Within GGA-PBEsol, a (10-10) film of YbAuSb (about 8 Å thick, with Pd for the outermost Au) (remark: doubtful: the average over energy may be far from the value at the Fermi level itself, and can even change the other way) is found to have an electronic density of states near the Fermi level (within about 0.2 eV) of 4.661 states/eV per atom.
Within HSE, Au2SnSb(11-20) surface in R3m, #160 (8.3 Å film) is found to have a calculated VBM–CBM gap of 0.0 eV.
A film, in (110) orientation, of V3W6Cr2 (about 8 Å thick (on the ordered crystal's own axes), with Fe for the outermost Cr) was studied in GGA-PBEsol, where its E_vac − E_F equals 4.7 eV.
Within GGA-PBEsol, CaCuAs in P-6m2, #187 is found to have an electronic density of states near the Fermi level (within about 0.4 eV) of 0.247 states/eV per atom.